At the r2SCAN+rVV10 level, C9H7NO2 in P21 shows a me* of 5.20 m0.
At the r2SCAN+rVV10 level, OsIBr3 in Cc shows a me* of 4.20 m0.
At the r2SCAN+rVV10 level, C22H14Cl2F4N6O2Zn in C2 shows a me* of 6.90 m0.
At the r²SCAN level, NaCd2ScF8 in Cmmm shows a me* of 0.60 m0.